{"compound": "Zr6GeSi", "space_group": "P-4", "system": "(100) surface plane", "method": "r²SCAN", "surface energy [J m⁻²]": 1.9}
{"compound": "Cs2N3I", "space_group": "I4/mmm", "system": "(102) surface plane", "method": "r²SCAN+rVV10", "surface energy [J m⁻²]": 0.3}
{"compound": "LiSr2OsO6", "space_group": "I4/m", "system": "(112) surface", "method": "r²SCAN", "surface energy [J m⁻²]": 0.7}
{"compound": "Cs2SiI6", "space_group": "Fm-3m", "system": "(111) surface plane", "method": "r²SCAN", "surface energy [J m⁻²]": 0.1}
{"compound": "CaO3", "space_group": "Aea2", "system": "(010) surface plane", "method": "r²SCAN+rVV10", "surface energy [J m⁻²]": 0.8}
{"compound": "BeTi3Ge4Sb2", "space_group": "P4/nmm", "system": "(103) surface plane", "method": "r²SCAN", "surface energy [J m⁻²]": 1.0}
{"compound": "MgPd2Al", "space_group": "Fm-3m", "system": "(331) surface", "method": "r²SCAN", "surface energy [J m⁻²]": 1.4}
{"compound": "W2Se3S", "space_group": "Cm", "system": "(001) surface plane", "method": "r²SCAN", "surface energy [J m⁻²]": 0.0}